Calculated properties

We ran PET-MAD-S 1.6 (machine-learned potential) on neutral V<sub>In</sub> (12-fold site) in Sc<sub>2</sub>IrPtIn<sub>4</sub> (Amm2, no. 38) (pure-element reservoirs, 24-atom supercell) and found that its formation energy is 1.85 eV.

We ran MACE-MPA-0 (machine-learned potential) on neutral V<sub>Nb</sub> in ZrNb<sub>2</sub>Fe<sub>9</sub> (R-3m, no. 166) (pure-element reservoirs, 36-atom supercell) and found that its formation energy is 3.15 eV.

We ran WC on neutral V<sub>In</sub> (next to 3 As and 1 Sb) in In<sub>4</sub>As<sub>3</sub>Sb (Pmm2, no. 25) (pure-element reservoirs, 32-atom supercell) (remark: doubtful: it includes the strain energy of another functional's geometry) and found that its formation energy is 2.52 eV.

When a neutral Au-on-Ca antisite in CaPdAu (C2/m) (36-atom cell, from the pure elements) is calculated with HSE (remark: doubtful: it includes the strain energy of another functional's geometry), the formation energy is 0.87 eV.

When neutral O<sub>i</sub> in rhombohedral perovskite KNbO<sub>3</sub> (pure-element reservoirs, 35-atom supercell) is calculated with MACE-MPA-0 (machine-learned potential), the formation energy is 1.32 eV.

We ran PET-OMat-S (machine-learned potential) on neutral Al<sub>Mo</sub> in Mo<sub>2</sub>Al (P-3m1, no. 164) (Al-rich limit, 27-atom supercell) and found that its formation energy is -0.19 eV.

When a neutral Ru vacancy in Mg3Ru (I4/mmm) (32-atom cell, Ru-rich) is calculated with GGA-PBEsol, the formation energy is 0.21 eV.

When a neutral In vacancy in In2SnTe (I-42d) (32-atom cell, from the pure elements) is calculated with HSE (remark: doubtful: it includes the strain energy of another functional's geometry), the formation energy is 1.84 eV.

We ran GAM on neutral V<sub>Co</sub> (14-fold site) in Ru<sub>2</sub>Co<sub>3</sub>Al<sub>5</sub> (P4/mmm, no. 123) (pure-element reservoirs, 40-atom supercell) (remark: doubtful: it includes the strain energy of another functional's geometry) and found that its formation energy is 2.59 eV.

When neutral Zn<sub>i</sub> in Y<sub>4</sub>Au<sub>3</sub>Zn (Pmm2, no. 25) (pure-element reservoirs, 32-atom supercell) is calculated with r²SCAN, the formation energy is 0.64 eV.

When a neutral Ca vacancy in CaY3Ag4 (P4/mmm) (32-atom cell, from the pure elements) is calculated with HSE (remark: doubtful: it includes the strain energy of another functional's geometry), the formation energy is 2.08 eV.

We ran r²SCAN+rVV10 on a neutral Pd vacancy in ZrPdTe4 (P-3m1) (24-atom cell, from the pure elements) and found that its formation energy is 2.41 eV.